Simulation summary

the gas-phase dissociative electron attachment e⁻ + PH2F → PH2 + F⁻ / CCSD(T)//ωB97X-D3(BJ) (remark: not checked against measurements) / 0 K thermochemical limit for the reaction 1.36 eV
NbRu (space group P4/mmm, #123), geometry optimized at the r²SCAN level / LAK (remark: the lattice has imaginary phonons at 295 K in one or more functionals) / ρ₀λ product along a (constant mean free path approximation) 6.09 ×10⁻¹⁶ Ω m² / (ρ₀λ)_c, constant mean free path 4.66 ×10⁻¹⁶ Ω m² / resistivity × mean free path (constant MFP, based on direction-averaged conductivity) 5.52 ×10⁻¹⁶ Ω m²
anatase TiO2 with 1 Sr for Ti and 2 Ta for Ti in 8 formula units, lowest arrangement found, stress-free, space group P1, the ideal anatase cell's axes a ≤ b / DFT-LDA (remark: the same calculation in PBEsol on the r2SCAN+rVV10 structure missed its lab check) / clamped-ion permittivity ε_∞,a 5.84 / optical dielectric constant along the b axis 5.75 / clamped-ion dielectric constant in the c direction 5.34
amorphous In-Ga mixed oxide with a molar In-to-Ga ratio of 1:2, In atom (neighbours O at 2.07, 2.15, 2.19, 2.20, 2.32 and 2.45 Å; nearest metal Ga at 3.00 Å; 4.17 Å from the defect) at an O vacancy (charge +1; the missing O was bonded to 1 In and 3 Ga; nearest metals Ga at 2.1 Å, In at 2.1 Å, Ga at 2.2 Å, Ga at 2.4 Å and Ga at 3.2 Å) / HSE06 on r²SCAN geometries (remark: not checked against measurements; a learned potential made the glass; it may ionize in a larger cell; this method's Ga and In couplings were 30 to 70% too small in two measured radicals; the isotropic part lacks core polarization; this form is never the stable one in HSE06) / ¹¹⁵In isotropic hyperfine coupling constant 76.5 MHz / principal value of A(¹¹⁵In) with the smallest magnitude 74.8 MHz / intermediate-magnitude principal value of the ¹¹⁵In hyperfine tensor 75.0 MHz / ¹¹⁵In HFCC (largest-magnitude principal component) 79.7 MHz
amorphous mixed oxide of indium, gallium and zinc in the atomic proportions 5:1:3, O atom (bonded to 3 In; 3.02 Å from the defect) at an O vacancy (charge +2; the missing O was bonded to 2 In and 2 Zn; nearest metals Zn at 2.3 Å, In at 2.6 Å, Zn at 2.8 Å, In at 2.8 Å and Ga at 3.1 Å) / DFT (r2SCAN) (remark: not checked against measurements; a learned potential made the glass; includes a lasting rearrangement of the glass; without the cell's charged background, about 0.2 eV higher per unit of positive charge; with the core hole its sign may differ) / initial-state O 1s core-level shift (CLS) from the mean O binding energy in the defect-free film -0.01 eV / defect-induced initial-state shift in the O 1s binding energy of the same atom 0.41 eV
Si-doped ZnO (P63mc, 2.08% of Zn sites substituted, 8.8×10²⁰ cm⁻³), periodic dopants in the neutral charge state, lattice vectors of the r2SCAN-relaxed undoped host, spin-orbit effects omitted / LAK on r²SCAN geometries (remark: not checked against measurements) / relative band velocity at E_F (doped/undoped, with the dopant-array band-folding correction) 0.99 / band-unfolding weight on the Fermi surface 97 % / Si-projected weight of the band at E_F 0.5 % / projected weight of the undoped band on the atom to be replaced, at the Fermi surface 0.9 %
amorphous ZrO2 network, one Kr atom, at one cell's limiting aperture, a ring window of 5 Zr and 5 O atoms, centered 1.68 Å from the closest atom of the undeformed glass, nearest contact Kr–O 2.55 Å / transition-state theory on r²SCAN+rVV10 (remark: not checked against measurements; a learned potential made the glass; bonds of the glass change; a lower path may be missing; uncertain by an order of magnitude or more; a real film may be far more permeable) / common logarithm of that cell's permeation coefficient in mol/(m s Pa) for a dilute gas at 25 °C -125.6 / common logarithm of that cell's permeation coefficient in mol/(m s Pa) for a dilute gas at 200 °C -84.6 / common logarithm of that cell's permeation coefficient in mol/(m s Pa) for a dilute gas at 400 °C -63.8
Heusler ScNi2In / DFT (r2SCAN) (remark: not checked against measurements) / percentage Sc s character of the projected density of states at the Fermi level 1 % / Sc-d fraction of the projected DOS at the Fermi energy 21 % / percentage Ni s character of the projected density of states at the Fermi level 4 % / percentage Ni p character of the projected density of states at the Fermi level 3 % / Ni-d fraction of the projected DOS at the Fermi energy 50 % / percentage In s character of the projected density of states at the Fermi level 2 %
otherwise H-covered Si(001)-2×1, reaction SnCl2(g) → SnCl2* (addition to dangling bonds; the Sn atom bridges the two sites) at the two atoms of one dimer (bare Si and bare Si), 2.36 nm² cell / r²SCAN+rVV10 (remark: one of the step's bonds has already formed) / ZPE correction to the pre-reaction adsorption energy 0.02 eV
AlMe3 adsorbed on a free monolayer of MoSe2, adsorbed as the whole molecule, 0.66 per square nanometre / r²SCAN+rVV10 / Bader charge on the adsorbate (net, positive for electron loss) -0.01 e / ΔE_vac on adsorption 0.22 eV
Hf(NEtMe)4 adsorbed on fluorinated monoclinic HfO2(-111), with 18.3 F per nm², coverage 0.76 per nm², intact / RPBE-D3//r²SCAN+rVV10 (remark: not checked against measurements; the surface is metastable, as it has a lower form; a bond of the surface opens) / adsorption energy (negative if bound) -2.18 eV
gaseous YCl2Br, name: bromodichloroyttrium / B2GP-PLYP-D3(BJ)//ωB97X-D3(BJ) (remark: not checked against measurements) / VIE 10.90 eV / adiabatic ionization energy 10.19 eV / vertical EA 1.44 eV / EA (adiabatic) 1.57 eV / first VDE of the corresponding monoanion 1.71 eV
CaF2(111), ligand transfer F* + Al(CH3)3 → CH3* + AlF(CH3)2, which hands CH3 to a top Ca atom (originally bonded to 7 F), 1.52 nm² cell / r²SCAN+rVV10 (remark: the ligand ends on another atom) / C-Ca distance in the product between the atoms that were meant to bond 4.70 Å
gaseous GeF3Cl, name: chlorotrifluorogermane / ωB97M-V//ωB97X-D3(BJ) / E(cation//cation) − E(cation//neutral) -0.72 eV / energy of the optimised anion relative to the vertically formed anion -1.46 eV
SnS-structured monolayer GeS, +4% armchair strain, transverse lattice parameter fixed, optimized from a polar starting geometry / r²SCAN+rVV10 (remark: not checked against measurements) / lattice period along the armchair axis 4.780 angstrom / lattice constant along the zigzag (ZZ) axis 3.535 angstrom / separation of the two outermost atomic planes 2.59 angstrom / cation off-centering along the armchair direction 0.782 angstrom / in-plane P_2D 562 pC/m / effective charge from the dipole moment per metal atom divided by its polar displacement 3.8 e
pristine W(110), Mo(C6H6)2 adsorbed, slab cell with a surface area of 1.13 nm² / r²SCAN+rVV10 (remark: crowded by its periodic images; the adsorbed molecule has a nearly broken bond) / shift in the slab cell's dipole moment caused by adsorption (positive end towards vacuum counted as positive) 0.89 e Å / adsorption-induced work function change -1.43 eV / vibrational zero-point term in the adsorption energy -0.23 eV / ΔS_ads (harmonic, 250 °C, 1 bar) -216 J/(mol K)
Cu (space group Fm-3m, #225), under [100] uniaxial tensile stress / DFT (r2SCAN) / tensile Cauchy stress σ at a strain of 1% 0.87 GPa / tensile Cauchy stress σ at a strain of 2.5% 2.30 GPa / tensile Cauchy stress σ at a strain of 5% 4.92 GPa / tensile Cauchy stress σ at a strain of 7.5% 7.72 GPa
Si dangling bond (three O back bonds) near the interface of SiO2 with the polar faces of 4H-SiC, 4.6 Å into the amorphous SiO2 from interface 1, the Si face, (0001), of 4H-SiC against SiO2, total charge 0, reaction: Si• + HF → Si-F + H / DFT (r2SCAN) (remark: one path at one site in one model; the released atom ends up bonded, not free; an end point may not be fully relaxed; not checked against measurements) / energy of the reaction-path end point relative to the neutral dangling bond and HF at infinite separation -3.54 eV / reaction energy from isolated reactants to isolated products -1.04 eV
gaseous Mo(NtBu)Cl, name: (tert-butylimido)chloromolybdenum / binary-encounter-Bethe (BEB) theory on Hartree-Fock orbitals with an ωB97M-V threshold (remark: not checked against measurements; Hartree-Fock's electronic state may differ from DFT's) / total EI cross section (8 eV) 0.0266 Å² / total EI cross section (10 eV) 0.285 Å² / total EI cross section (12 eV) 0.826 Å² / total EI cross section (15 eV) 2.79 Å² / total EI cross section (20 eV) 7.17 Å² / total EI cross section (30 eV) 13.4 Å²
H loss from (CH3)3CNH* to give (CH3)3CN* and H* on the Si-terminated (10-11) facet of hexagonal-phase MoSi2 / RPBE//rev-vdW-DF2 (remark: not checked against measurements) / ΔE_rxn (species adsorbed separately) 0.14 eV
amorphous InGaZnO4 (cooled at 270 K/ps), Zn atom (bonded to 4 O; to 5 O without the defect; 2.59 Å from the defect) at an O vacancy (charge 0; the missing O was bonded to 1 In, 2 Ga and 1 Zn; nearest metals In at 1.2 Å, Ga at 1.7 Å, Ga at 2.3 Å, Zn at 2.6 Å and In at 3.6 Å) / DFT (r2SCAN) (remark: not checked against measurements; a learned potential made the glass; with the core hole its sign may differ) / initial-state Zn 1s core-level shift (CLS) from the mean Zn binding energy in the defect-free film 0.21 eV / defect-induced initial-state shift in the Zn 1s binding energy of the same atom 0.43 eV
silicon–oxygen bond hydrolysis by H2O(l) in hydrogen silsesquioxane modeled as the SiH3–OSiH3 cluster, associative pathway in pure water, 3 extra explicit H2O / ωB97M-V/C-PCM//B3LYP-D4 (remark: this method missed its lab check) / ΔG of the reactant complex vs. separated reactants (25 °C) 31.4 kJ/mol / Gibbs free energy change for forming the intermediate adduct from the separated reactants at 25 °C 96.4 kJ/mol / relative Gibbs energy of the post-reaction complex (25 °C, separated reactants as zero) 30.3 kJ/mol
gas-phase DEA reaction AsO2Br + e⁻ → AsOBr⁻ + O / PBE0-D3(BJ)//ωB97X-D3(BJ) (remark: not checked against measurements) / 0 K thermochemical limit for the reaction 0.92 eV
aqueous conversion of [Ga(C6H5O7)(OH)(H2O)2]⁻ (octahedral, singlet, ligand bound by 1 alcohol O and 2 carboxyl O, protonated at carboxyl O) to [Ga(C6H5O7)(OH)(H2O)]⁻ (trigonal bipyramidal, singlet, ligand bound by 1 alcohol O and 2 carboxyl O, protonated at carboxyl O), balanced by liquid water; ligand, in any protonation state: citrate / LC-ωPBE-D3(BJ)/SMD//B3LYP-D4 with no outer waters (remark: not checked against measurements) / standard-state Gibbs free energy change (25 °C) -5.2 kJ/mol